Computed values

## Zn<sub>2</sub>HfO<sub>4</sub> (Imma, No. 74)
SevenNet-l3i5+D3(BJ) (machine-learned potential) results
formation enthalpy: -2.30 eV atom⁻¹

## Ag<sub>2</sub>ZnSnS<sub>4</sub> (I-42m, No. 121), +0.5% isotropic strain within the (110) plane
GLLB-SC results
calculated minimum vertical band gap: 1.276 eV

## thortveitite (Sc<sub>2</sub>Si<sub>2</sub>O<sub>7</sub>) (C2/m, No. 12)
HSE06 results
calculated VBM–CBM gap: 6.41 eV

## MnTe (F-43m), on the lattice of MgTe
PBEsol+SOC results
maximum spin magnetic moment on a single atom: 4.362 μB
largest single-atom μ<sub>orb</sub> (magnitude): 0.023 μB
measured: unstrained MnTe (NiAs type, P63/mmc): ordered moment = 5 μB (for Mn)